crystal & case & theory & remark & quadrupole coupling C_Q of ¹⁷O [MHz] \\
\hline
amorphous In-Ga oxide (In:Ga = 1:5) & O atom (bonded to 3 Ga; 2.68 Å from the defect) at interstitial H (charge -1; as a hydroxyl; nearest metals Ga at 2.4 Å, Ga at 2.5 Å, Ga at 2.5 Å, Ga at 2.7 Å and Ga at 2.8 Å) & HSE06 on r2SCAN geometries & such values missed their lab check; a learned potential made the glass; metals trap two of the electrons, and in HSE06 such forms are almost never as stable as charge +1 & 6.71 \\